Simulation summary

Within DFT (PBEsol), Y$_{2}$Co$_{6}$Al$_{3}$B in P-6m2, No. 187 (-3% [0001] uniaxial strain, lateral dimensions fixed) is found to have a calculated band gap of 0.00 eV. Within r2SCAN+D3(BJ)-ATM, Nb11Ta in Cmmm (at 6 GPa) is found to have a volume of 17.3 Å³/atom. Within MS-B86bl, Ru4Co5Ni in P-6m2 is found to have a calculated band gap of 0.00 eV. Within PET-OMat-S (machine-learned potential), W$_{3}$Ni in Pm-3n, No. 223 is found to have a volume of 14.9 Å³/atom. Within r2SCAN meta-GGA, Ga4AlN2As3 in R3m (+2% uniaxial strain along [1-100], other dimensions held) is found to have a density of states within about 0.2 eV of the Fermi level of 0.060 states/eV per atom, an energy relative to the unstrained cell of 2.843 meV/atom and a uniaxial stress, positive in tension of 2.371 GPa. Zr$_{4}$BN$_{3}$ in Pm-3m, No. 221 (P = 8 GPa) was studied in r2SCAN meta-GGA, where its density of states within about 0.2 eV of the Fermi level equals 0.293 states/eV per atom. β-NiMn (ε_[001] = -2%, uniaxial) was studied in r2SCAN meta-GGA, where its density of states within about 0.2 eV of the Fermi level equals 0.527 states/eV per atom, its mean Fermi velocity equals 4.193 10⁵ m/s, its spin polarisation near the Fermi level equals -39.15 %, its largest spin moment on one atom equals 3.863 μB and its uniaxial stress, positive in tension equals -2.488 GPa. TiMoTaC$_{3}$ in P3m1, No. 156 (P = 8 GPa) was studied in DFT (PBEsol), where its density of states within about 0.2 eV of the Fermi level equals 0.379 states/eV per atom.